crystal  symmetry  system  functional  result
Sn29Zn5Ba4Cs2  R3  -  HSE06  calculated least direct gap 0.58 eV
YScZr2N4  P4/mmm  -  r²SCAN  volume 12.5 Å³ per atom
Ge2SbSe2  R3m  -  HSE06+D3  net moment 0.00 μB per atom
PbRaGe  Pnma  -  HSE06  calculated least direct gap 0.78 eV
TlF3  R-3c  -  HSE06  calculated band gap 3.52 eV
Al2Ba4NaB8O18Cl3  P42nm  -  r²SCAN  shear modulus 37 GPa; Young's modulus 93 GPa
Bi2InLa  P21/m  spin-orbit: if heavy  the bands' velocities (r2SCAN, with PBEsol's spin-orbit correction)  plasma energy in r2SCAN, with any correction for spin-orbit coupling 3.24 eV
Ga2In7ZnON9  Cm  -  Meep, on r2SCAN with the gap of HSE06  wire-grid extinction ratio at 193 nm 40.6 dB; wire-grid transmittance at 193 nm 27 %
VCuLi2S4  P222  -  HSE06  calculated least direct gap 2.26 eV
Hg3Mg2Er  P-3m1  -  LDA  volume 20.5 Å³ per atom
Sn2In3Zn3P6  I-43m  -  r²SCAN  calculated band gap 1.03 eV
Pd3Ni5O12  R3  -  r2SCAN+U  density 6.68 g/cm³; energy above competing phases 17 meV/atom
Ga2PSe  P42/m  -  r2SCAN+rVV10  volume 23.9 Å³ per atom
CdAg2SiTe3S  Cm  -  r2SCAN's bands fitted to HSE06's (with spin-orbit coupling)  band gap of the bands used, in HSE06 with spin-orbit coupling 1.13 eV
ScRhSe  F-43m  -  r²SCAN  energy of formation -1.17 eV per atom
TiCuON  R3m  temperature: 300  Boltzmann equation in PET-MAD, on a structure that the potential relaxed and DFT didn't  mean lattice thermal conductivity at 300 K by the Boltzmann equation in a learned potential 7.83 W/(m K); lattice thermal conductivity in its best direction at 300 K by the Boltzmann equation in a learned potential 11.03 W/(m K); lattice thermal conductivity in its worst direction at 300 K by the Boltzmann equation in a learned potential 6.24 W/(m K); ratio of the best direction's lattice thermal conductivity to the worst's at 300 K by the Boltzmann equation in a learned potential 1.77; mean lattice thermal conductivity with one isotope of each element at 300 K by the Boltzmann equation in a learned potential 7.91 W/(m K); mean width of the phonons, as a share of their frequency, at 300 K by the Boltzmann equation in a learned potential 7.94 %